Calculations on K2NaLiZn2S4 (C222) with TASK (remark: doubtful) yield a hole conductivity effective mass (directional harmonic mean) of 1.324 m_0. With HSE06, we obtain for Sc4GeO8 (C2/m) (on the lattice of Ga4GeO8) a computed minimum direct energy gap of 5.546 eV. Calculations on PbSnGe4 (Imm2) (+2.25% shear strain between [010] and [100]) with PET-OMAD-S (machine-learned potential) (remark: without LO-TO splitting) yield an ω_max(Γ) of 260 cm^-1. Calculations on ZnCuAgSiTe4 (I-4) with HISS yield a bulk modulus B of 51 GPa.